Computed values

r2SCAN run on Li3MnO4 [Pmn21], F substituting for O (site 1 of 3), 6.25% F finished: calculated largest eigenvalue gap in the neighborhood of the Fermi level = 1.763 eV, calculated electronic gap between occupied and empty levels = 1.763 eV
MS1 run on AgPbSeF (101) [P4/nmm], 11.2 Å film (remark: doubtful: it includes the strain energy of another functional's geometry) finished: surface energy σ = 0.38 J m⁻²